The 121Sb Mössbauer spectrum of Ca2GaSbSe5 (space group Cmc21) was studied in r2SCAN+rVV10, where its isomer shift against InSb (Sb) equals -7.63 mm/s, its quadrupole coupling (Sb) equals 3.23 mm/s, its field gradient Vzz (Sb) equals -7.36 ×10²¹ V/m² and its field gradient's asymmetry (Sb) equals 0.27.

Within r2SCAN, Sb-121 Moessbauer spectrometry of NiY2Sb (space group Amm2) is found to have an isomer shift against InSb (Sb) of 2.00 mm/s, a quadrupole coupling (Sb) of 2.80 mm/s, a field gradient Vzz (Sb) of -6.39 ×10²¹ V/m² and a field gradient's asymmetry (Sb) of 0.28.

Sb-121 Moessbauer spectrometry of Au3Pr3Sb4 (space group I-43d) was studied in r2SCAN+rVV10, where its isomer shift against InSb (Sb) equals 0.42 mm/s, its quadrupole coupling (Sb) equals 10.22 mm/s, its field gradient Vzz (Sb) equals -23.3 ×10²¹ V/m² and its field gradient's asymmetry (Sb) equals 0.00.

The 121Sb Mössbauer spectrum of Sc6Mg5Sb (space group Cmmm) was studied in r2SCAN, where its isomer shift against InSb (Sb) equals 1.37 mm/s, its quadrupole coupling (Sb) equals 0.82 mm/s, its field gradient Vzz (Sb) equals -1.87 ×10²¹ V/m² and its field gradient's asymmetry (Sb) equals 0.92.

Within r2SCAN, Sb-121 Moessbauer spectrometry of SbO2F (space group C2/c) is found to have an isomer shift against InSb (Sb) of 7.85 mm/s, a quadrupole coupling (Sb) of -16.24 mm/s, a field gradient Vzz (Sb) of 37.0 ×10²¹ V/m² and a field gradient's asymmetry (Sb) of 0.05.

Sb-121 Moessbauer spectrometry of GaMg2SbN4 (space group Pmn2_1) was studied in r2SCAN, where its isomer shift against InSb (Sb) equals 4.65 mm/s, its quadrupole coupling (Sb) equals -1.21 mm/s, its field gradient Vzz (Sb) equals 2.76 ×10²¹ V/m² and its field gradient's asymmetry (Sb) equals 0.82.

Within r2SCAN, Sb-121 Moessbauer spectrometry of ZnPt9Sb2 (space group P4/mmm) is found to have an isomer shift against InSb (Sb) of 0.61 mm/s, a quadrupole coupling (Sb) of -0.87 mm/s, a field gradient Vzz (Sb) of 1.98 ×10²¹ V/m² and a field gradient's asymmetry (Sb) of 0.00.

Sb-121 Moessbauer spectrometry of Cu2Sc2Sb (space group P4/mbm) was studied in r2SCAN, where its isomer shift against InSb (Sb) equals 1.92 mm/s, its quadrupole coupling (Sb) equals 5.73 mm/s, its field gradient Vzz (Sb) equals -13.1 ×10²¹ V/m² and its field gradient's asymmetry (Sb) equals 0.00.

Sb-121 Moessbauer spectrometry of Ni3Mg2Sb (space group R-3m) was studied in r2SCAN, where its isomer shift against InSb (Sb) equals 2.70 mm/s, its quadrupole coupling (Sb) equals 5.10 mm/s, its field gradient Vzz (Sb) equals -11.6 ×10²¹ V/m² and its field gradient's asymmetry (Sb) equals 0.00.

Sb-121 Moessbauer spectrometry of TlRbCsSb (space group Imm2) was studied in r2SCAN+rVV10, where its isomer shift against InSb (Sb) equals -0.03 mm/s, its quadrupole coupling (Sb) equals -0.23 mm/s, its field gradient Vzz (Sb) equals 0.53 ×10²¹ V/m² and its field gradient's asymmetry (Sb) equals 0.75.

The 121Sb Mössbauer spectrum of NbSbF10 (space group P-1) was studied in r2SCAN+rVV10, where its isomer shift against InSb (Sb) equals 9.87 mm/s, its quadrupole coupling (Sb) equals 4.05 mm/s, its field gradient Vzz (Sb) equals -9.23 ×10²¹ V/m² and its field gradient's asymmetry (Sb) equals 0.71.

Within r2SCAN+rVV10, the 121Sb Mössbauer spectrum of Sb(SeO3)F (space group P21/m) is found to have an isomer shift against InSb (Sb) of -6.63 mm/s, a quadrupole coupling (Sb) of 15.43 mm/s, a field gradient Vzz (Sb) of -35.2 ×10²¹ V/m² and a field gradient's asymmetry (Sb) of 0.18.

Within r2SCAN+rVV10, Sb-121 Moessbauer spectrometry of Ag2SbS3 (space group Imm2) is found to have an isomer shift against InSb (Sb) of -2.08 mm/s, a quadrupole coupling (Sb) of -4.95 mm/s, a field gradient Vzz (Sb) of 11.3 ×10²¹ V/m² and a field gradient's asymmetry (Sb) of 0.97.

Sb-121 Moessbauer spectrometry of ZnMnSb (space group P2_1/m) was studied in r2SCAN, where its isomer shift against InSb (Sb) equals 0.31 mm/s, its quadrupole coupling (Sb) equals 4.17 mm/s, its field gradient Vzz (Sb) equals -9.51 ×10²¹ V/m² and its field gradient's asymmetry (Sb) equals 0.83.

Sb-121 Moessbauer spectrometry of HfFe2Sb (space group P6_3/mmc) was studied in r2SCAN, where its isomer shift against InSb (Sb) equals 2.90 mm/s, its quadrupole coupling (Sb) equals -2.52 mm/s, its field gradient Vzz (Sb) equals 5.76 ×10²¹ V/m² and its field gradient's asymmetry (Sb) equals 0.17.

Sb-121 Moessbauer spectrometry of InCs3Sb2 (space group Ibam) was studied in r2SCAN+rVV10, where its isomer shift against InSb (Sb) equals 0.34 mm/s, its quadrupole coupling (Sb) equals 11.52 mm/s, its field gradient Vzz (Sb) equals -26.3 ×10²¹ V/m² and its field gradient's asymmetry (Sb) equals 0.20.

Sb-121 Moessbauer spectrometry of BiRb2SbO4 (space group C2) was studied in r2SCAN, where its isomer shift against InSb (Sb) equals -0.94 mm/s, its quadrupole coupling (Sb) equals 16.71 mm/s, its field gradient Vzz (Sb) equals -38.1 ×10²¹ V/m² and its field gradient's asymmetry (Sb) equals 0.60.

Within r2SCAN, the 121Sb Mössbauer spectrum of Au2SiSb (space group R-3m) is found to have an isomer shift against InSb (Sb) of -2.89 mm/s, a quadrupole coupling (Sb) of 1.42 mm/s, a field gradient Vzz (Sb) of -3.25 ×10²¹ V/m² and a field gradient's asymmetry (Sb) of 0.00.

Sb-121 Moessbauer spectrometry of AlV6Sb (space group Pm-3) was studied in r2SCAN, where its isomer shift against InSb (Sb) equals 3.27 mm/s and its quadrupole coupling (Sb) equals 0.00 mm/s.

Within r2SCAN, Sb-121 Moessbauer spectrometry of In3Ni12Sb (space group P4/mmm) is found to have an isomer shift against InSb (Sb) of 2.84 mm/s, a quadrupole coupling (Sb) of -0.63 mm/s, a field gradient Vzz (Sb) of 1.44 ×10²¹ V/m² and a field gradient's asymmetry (Sb) of 0.00.

Sb-121 Moessbauer spectrometry of Zn5Rh6Sb (space group Immm) was studied in r2SCAN, where its isomer shift against InSb (Sb) equals 3.53 mm/s, its quadrupole coupling (Sb) equals 0.89 mm/s, its field gradient Vzz (Sb) equals -2.03 ×10²¹ V/m² and its field gradient's asymmetry (Sb) equals 0.29.

Within r2SCAN, the 121Sb Mössbauer spectrum of Rh2BiSb (space group P-6m2) is found to have an isomer shift against InSb (Sb) of 1.01 mm/s, a quadrupole coupling (Sb) of -3.34 mm/s, a field gradient Vzz (Sb) of 7.63 ×10²¹ V/m² and a field gradient's asymmetry (Sb) of 0.00.

Within r2SCAN+rVV10, the 121Sb Mössbauer spectrum of Sb2Se3 (space group R-3c) is found to have an isomer shift against InSb (Sb) of -7.31 mm/s, a quadrupole coupling (Sb) of 1.84 mm/s, a field gradient Vzz (Sb) of -4.19 ×10²¹ V/m² and a field gradient's asymmetry (Sb) of 0.00.

Sb-121 Moessbauer spectrometry of RbSbAs2O8 (space group P-3) was studied in r2SCAN, where its isomer shift against InSb (Sb) equals 8.78 mm/s, its quadrupole coupling (Sb) equals 0.61 mm/s, its field gradient Vzz (Sb) equals -1.40 ×10²¹ V/m² and its field gradient's asymmetry (Sb) equals 0.00.

Within r2SCAN+rVV10, Sb-121 Moessbauer spectrometry of La6Sb2As3Te (space group C2/m) is found to have an isomer shift against InSb (Sb) of 1.06 mm/s, a quadrupole coupling (Sb) of -0.28 mm/s, a field gradient Vzz (Sb) of 0.65 ×10²¹ V/m² and a field gradient's asymmetry (Sb) of 0.22.

Within r2SCAN, Sb-121 Moessbauer spectrometry of zinc antimonate (ZnSb2O6) (space group P-31m) is found to have an isomer shift against InSb (Sb) of 7.94 mm/s, a quadrupole coupling (Sb) of -2.75 mm/s, a field gradient Vzz (Sb) of 6.28 ×10²¹ V/m² and a field gradient's asymmetry (Sb) of 0.00.

Sb-121 Moessbauer spectrometry of Bi2Y5Sb2 (space group Cmce) was studied in r2SCAN+rVV10, where its isomer shift against InSb (Sb) equals 1.54 mm/s, its quadrupole coupling (Sb) equals -1.37 mm/s, its field gradient Vzz (Sb) equals 3.12 ×10²¹ V/m² and its field gradient's asymmetry (Sb) equals 0.43.

Within r2SCAN, Sb-121 Moessbauer spectrometry of InAu6SrSb2 (space group Cmcm) is found to have an isomer shift against InSb (Sb) of -1.20 mm/s, a quadrupole coupling (Sb) of 4.34 mm/s, a field gradient Vzz (Sb) of -9.91 ×10²¹ V/m² and a field gradient's asymmetry (Sb) of 0.23.

Within r2SCAN+rVV10, the 121Sb Mössbauer spectrum of ZnInSb (space group Pnma) is found to have an isomer shift against InSb (Sb) of -0.28 mm/s, a quadrupole coupling (Sb) of -1.80 mm/s, a field gradient Vzz (Sb) of 4.11 ×10²¹ V/m² and a field gradient's asymmetry (Sb) of 0.23.

Within r2SCAN, Sb-121 Moessbauer spectrometry of Sr2Sb2O2Se3 (space group C2/m) is found to have an isomer shift against InSb (Sb) of -5.38 mm/s, a quadrupole coupling (Sb) of 9.78 mm/s, a field gradient Vzz (Sb) of -22.3 ×10²¹ V/m² and a field gradient's asymmetry (Sb) of 0.07.

Sb-121 Moessbauer spectrometry of Y3Sb2Se (space group P-3m1) was studied in r2SCAN+rVV10, where its isomer shift against InSb (Sb) equals 1.62 mm/s, its quadrupole coupling (Sb) equals -0.65 mm/s, its field gradient Vzz (Sb) equals 1.49 ×10²¹ V/m² and its field gradient's asymmetry (Sb) equals 0.00.

Within r2SCAN+rVV10, Sb-121 Moessbauer spectrometry of Sn3Cs2Sb2S10 (space group P2_1/c) is found to have an isomer shift against InSb (Sb) of -4.31 mm/s, a quadrupole coupling (Sb) of 11.80 mm/s, a field gradient Vzz (Sb) of -26.9 ×10²¹ V/m² and a field gradient's asymmetry (Sb) of 0.35.